Within LDA, Fe₇Pd intermetallic (Cmmm) (+2% uniaxial deformation along [100]) is found to have a magnetic moment per atom of 2.17 μB/atom. CeOTe (P3m1) (under biaxial strain of +1.6% in the (112̄0) plane, other dimensions fixed) was studied in GGA-PBE, where its magnetic moment per atom equals 0.02 μB/atom. NdBi₂O₄Br (P4/mmm) was studied in LDA, where its magnetic moment per atom equals 0.38 μB/atom. Within GGA-PBE, La₃Re₂O₁₀ (lanthanum rhenium oxide) (C2/m) ((001) plane strained biaxially by -0.75%) is found to have a magnetic moment per atom of 0.05 μB/atom.